Within r2SCAN, MgAl$_2$ZrN$_4$ [P$\bar{3}$m1] is found to have a total magnetic moment per atom of 0.00 μ_B/atom.

Within HSE06, TlYMgS$_3$ [Cmcm] is found to have a calculated minimum direct band gap of 3.23 eV and a calculated energy gap including spin-orbit interaction of 2.98 eV.